Computed values

a-InGaZnO₄ obtained at a quenching rate of 270 K ps⁻¹, O atom (bonded to 2 Ga and 1 Zn; 2.08 Å from the defect) at interstitial H (charge -1; as a hydroxyl; nearest metals Zn at 2.5 Å, In at 2.7 Å, Ga at 2.9 Å, In at 3.0 Å and In at 3.0 Å) by DFT (r2SCAN) (remark: not checked against measurements; a learned potential made the glass; it may ionize in a larger cell; metals trap two of the electrons, and in HSE06 such forms are almost never as stable as charge +1; without the cell's charged background, about 0.2 eV higher per unit of positive charge; with the core hole its sign may differ) → initial-state O 1s core-level shift (CLS) from the mean O binding energy in the defect-free film 0.42 eV, initial-state O 1s core-level binding energy shift relative to the same atom in the defect-free structure 0.22 eV